DD-PBE0 on HSE06 geometries run on wurtzite GaN, complex of substitutional P on the N site and substitutional P on the N site, charge +1, spin 1/2, about Cs symmetry, nucleus: N with 4 Ga at 1.92 to 1.96 Å, 3.3 Å from the atom with the most spin, mean of 2 alike (remark: this charge is never the stable one) finished: a_iso(¹⁴N) = 7.68 MHz, ¹⁴N dipolar HFCC A_dip (A∥ = A_iso + 2A_dip) = 3.09 MHz, e²Qq/h (¹⁴N) = 0.25 MHz, local spin population from Voronoi analysis = 0.059 electrons
r2SCAN on HSE06 geometries run on hexagonal BN, complex of substitutional Mg on the B site and substitutional O on the N site, at the measured lattice, charge -1, spin 1/2, about Cs symmetry, nucleus: N with 3 B at 1.43 to 1.48 Å, 1.48 Å from the atom with the most spin, mean of 2 alike (remark: in a test radical the isotropic part was over 25% off the all-electron value) finished: a_iso(¹⁴N) = 12.9 MHz, ¹⁴N dipolar HFCC A_dip (A∥ = A_iso + 2A_dip) = 1.96 MHz
PBEsol on HSE06 geometries run on wurtzite AlN [P63mc], Sc on Al's site next to interstitial H, charge 0, spin 1/2, about Cs symmetry, nucleus: N with 4 Al at 1.89 to 1.93 Å and 1 H at 2.09 Å, 2.09 Å from the atom with the most spin, mean of 2 alike (remark: this charge is never the stable one) finished: a_iso(¹⁴N) = 9.95 MHz, ¹⁴N dipolar HFCC A_dip (A∥ = A_iso + 2A_dip) = 3.58 MHz, e²Qq/h (¹⁴N) = 0.24 MHz, local spin population from Voronoi analysis = 0.067 electrons